| formula | space group | system | theory | remark | result |
|---|---|---|---|---|---|
| amorphous InGaZnO4 (cooled at 3 K/ps) | - | O atom (neighbours Ga at 1.82 Å (which has 4 O), Zn at 1.98 Å (4 O), Zn at 2.02 Å (5 O), Zn at 2.11 Å (5 O)), defect-free, quenched sample 6, 1 eV broadening, energy scale calibrated to ZnO's measured peak | r²SCAN with half a core hole | such values missed their lab check; a learned potential made the glass | onset energy of the oxygen K-edge NEXAFS spectrum at the 0.25 Mb level 532.30 eV; E_centroid (O K-edge XAS, 528–548 eV) 539.46 eV; 1st peak energy in O K-XANES (of 2 peaks) 534.6 eV; position of the 2nd of 2 oxygen K-edge absorption peaks 538.0 eV |
| β-Ga2O3 | C2/m | S substitutional on O paired with the O vacancy, in its lowest form at each charge | DFT-r2SCAN | the pair may not be bound; not checked against measurements | V_rel (q = +4, E_F = VBM) 14.8 Å³; Ω_rel for q = +4 with E_F at the conduction-band minimum 43.7 Å³; strain derivative of the defect formation energy, dE_f/dε, for biaxial tension in the (001) plane, q = +4, E_F at the VBM -72 meV/%; strain coefficient of the formation energy for uniaxial stress along [100], tension positive, charge state q = +4, E_F = VBM 55 meV/% |